Simulation summary

compound & symmetry & case & functional & remark & result \\
\hline
reaction Cu(dmap)* + H* → Cu* + Hdmap* on Al/Cu-terminated η2-CuAl(001) (axes b < c < a) & - & Hdmap: 1-dimethylamino-2-propanol, dmap: 1-dimethylamino-2-propoxide & RPBE//rev-vdW-DF2 & this method puts whole depositions too far uphill & ΔE of reaction with adsorbates at infinite separation 1.20 eV \\
the reaction Si2Cl6* → SiCl2SiCl3* + Cl* on Si-terminated C54-TiSi2(111) precovered with 8.8 Cl per nm² & - & 1.36 nm² cell & RPBE//rev-vdW-DF2 & the layer has a lower arrangement that the search missed; the surface itself rearranges; counts from the reactant's rearranged layer; the search may have missed a lower arrangement of the layer; may include a further rebuilding of the surface & E$_a$,app (from the gas-phase reactant) 3.45 eV \\
fluorinated monoclinic HfO2(-111), with 18.3 F per nm² & - & top Hf atom (originally bonded to 6 F; already out on the surface, 6.3 Å from its lattice site) carrying 4 HCOO (the surface has 4 F fewer), in a rebuilt form of the surface, 1.31 nm² cell & r²SCAN+rVV10 & the surface has many rebuilt forms, and lower ones may exist; the surface is metastable, as it has a lower form & Bader charge of the Hf atom 2.85 e; summed ligand Bader charge -2.72 e; outward displacement of the Hf atom 0.37 angstrom; shortest bond distance from the Hf atom to the surface 2.13 angstrom; number of bonds still linking the Hf atom to the surface 1 \\
hydroxylated hexagonal La$_2$O$_3$(0001) (10.0 OH/nm²) & - & O atom (in C6H17N2OZr; bonded to H and Zr, and to La of the surface; accepting an H bond from O) of the adsorbed product of the step O-Zr(NEtMe)3* + H2O → O-Zr(NEtMe)2(OH)* + HNEtMe (earlier: Zr(NEtMe)4 binds at O-H and loses NEtMe as HNEtMe), adsorbed at an areal density of 0.83/nm² & r²SCAN ΔSCF on r²SCAN+rVV10 geometries & its lab check passed, but had no case like this; one of several forms of this termination; the surface is metastable, as it has a lower form; the product may have lower forms; a little less sure, as it converged slowly & O 1s core ionization energy (relative to the vacuum level of the surface with no adsorbate, calibrated using one experimental peak) 535.05 eV \\
AlN & - & (N$_\text{i}$ + Si$_\text{Al}$) complex, charge +1, spin 1/2, about Cs symmetry, nucleus: Al with 4 N at 1.87 to 1.89 Å, 4.21 Å from the atom with the most spin, mean of 2 alike & r²SCAN on HSE06 geometries & - & net spin within the atom's Voronoi cell 0.002 electrons \\
amorphous 3:2:1 indium-gallium-zinc oxide & - & O atom (bonded to 1 In, 1 Ga and 2 Zn; 3.36 Å from the defect) at an O vacancy (charge +2; the missing O was bonded to 1 In, 2 Ga and 1 Zn; nearest metals In at 2.3 Å, Zn at 2.4 Å, Ga at 2.6 Å, Ga at 2.7 Å and Ga at 3.1 Å) & r2SCAN & not checked against measurements; a learned potential made the glass; without the cell's charged background, about 0.2 eV higher per unit of positive charge; with the core hole its sign may differ & initial-state O 1s core-level binding energy shift relative to the O average in the defect-free film 0.01 eV; O 1s binding energy shift in the initial-state approximation, relative to the same atom without the defect 0.09 eV \\
hydroxylated (0001) slab of wurtzite ZnO (bridging OH: 5.6 nm⁻²) & - & surface Zn atom (bonded to 3 O, and to N of the adsorbate; 1.1 Å below the adsorbate-free surface's top heavy atom) beside the adsorbed product of the step O-H* + Sn(iPr)(NMe2)3 → O-Sn(iPr)(NMe2)2* + HNMe2, adsorbed at an areal density of 0.92/nm² & PBEsol ΔSCF on r²SCAN+rVV10 geometries & its lab check passed, but had no case like this; the slab has an unscreened polarization field; the slab's own field lowers the top's lines by roughly 0.2 eV against the substrate's; its calibration, in a metal, may not carry over; the product may have lower forms & Zn 2p3/2 core ionization energy (relative to the vacuum level of the surface with no adsorbate, calibrated using one experimental peak) 1024.09 eV \\
reaction Co(tmeda)* → Co(CH3N(CH2)CH2CH2N(CH3)CH3)* + H* on Co/Si-terminated CoSi2(110) & - & tmeda: tetramethylethylenediamine & harmonic transition-state theory on optB88-vdW//rev-vdW-DF2 & the same calculation in rev-vdW-DF2 missed its lab check on barriers & log₁₀ of the forward rate constant k$_f$ (s⁻¹) at 200 °C 2.3; log₁₀ of the forward rate constant k$_f$ (s⁻¹) at 300 °C 4.4; log₁₀ of the forward rate constant k$_f$ (s⁻¹) at 400 °C 5.9; log10 of the reverse reaction rate per site in s⁻¹ at unit coverages and 300 °C 4.4 \\
Ga-Zn-O in the amorphous phase (Ga:Zn at. ratio 5:1) & - & O atom (bonded to 3 Ga at 1.83 to 2.04 Å), no defects, quench #7 & r2SCAN & such values missed their lab check; a learned potential made the glass & ¹⁷O quadrupole coupling C_Q (eQV_zz/h) 6.86 MHz; quadrupolar asymmetry 0.08 \\
In-Ga-O in the amorphous phase (In:Ga at. ratio 1:1) & - & O atom (bonded to 2 In and 1 Ga; 3.54 Å from the defect) at interstitial H (charge +1; as a hydroxyl; nearest metals Ga at 2.4 Å, Ga at 2.5 Å, Ga at 2.5 Å, Ga at 2.6 Å and In at 3.2 Å) & HSE06 on r²SCAN geometries & such values missed their lab check; a learned potential made the glass & ¹⁷O quadrupole coupling C_Q (eQV_zz/h) 7.22 MHz \\
cubic Y$_2$O$_3$ & - & (V$_\text{O}$ + Al$_\text{Y}$) complex, charge +1, spin 1/2, on the Y site with 6 O at a mean 2.28 Å, about C1 symmetry, nucleus: Y with 5 O at 2.21 to 2.37 Å, with the most spin & HSE06 & hardly checked against measurements for such a metal; the orbital term is left out, and may be large; the isotropic part lacks core polarization & ⁸⁹Y Fermi contact coupling a$_{iso}$ -84.7 MHz; anisotropic ⁸⁹Y hyperfine parameter b (A∥ = a + 2b) -5.96 MHz \\
TiAlN$_2$ & No. 141 & vacancy-mediated Pd diffusion, ordered compound, not a random alloy, X_N–V_N pair (X = migrating atom) & r2SCAN & this method missed its lab check & Q at fixed vacancy concentration 2.68 eV \\
hydroxylated α-cristobalite SiO$_2$(101) (single silanols, 4.9 OH/nm²) & - & band of the antisymmetric Mo-Cl stretch of Cl bonded to Mo (one mode per cell) at the reacting site after the step O-MoCl4* + H2S → O-MoCl3(SH)* + HCl (earlier: MoCl5 binds at O-H and loses Cl as HCl), lateral cell size 1.6 nm² & rev-vdW-DF2 & not checked against measurements; the product may have lower forms; less sure, as it couples to atoms that were held & absolute IR intensity A per cell (E-field perpendicular to the surface) 10 km/mol \\
zircon-type ZrSiO$_4$ & - & V$_\text{Zr}$, spin magnetic moments of 2 and 1 μB in charge states +2 and +1, respectively & r2SCAN & the spin is unsure; this method missed its lab check & double donor level (2+/+) above E$_v$ 0.09 eV; double donor level (2+/+) below E$_c$ 5.14 eV \\
reaction NiCp(NO)(g) + 4 N2O(g) → Ni(s) + 5 CO(g) + 5/2 H2(g) + 9/2 N2(g) & - & - & ωB97M(2) with measured sublimation enthalpies & the same calculation in ωB97M-V missed its lab check & ΔH(298 K) of reaction -10.14 eV \\
Ta$_2$N & No. 164 & free-standing 1.87 nm thick (01-11) film, 24 atomic layers thick, Ta surface and N subsurface layers on each side, 0.18 Å apart before relaxation & PBEsol on rescaled r²SCAN geometries & not checked against measurements & energy ΔE above the bulk crystalline phase (T = 0 K) 0.188 eV per atom; energy relative to bulk, normalised to the nominal surface area (T = 0 K) 2.13 J/m^2 \\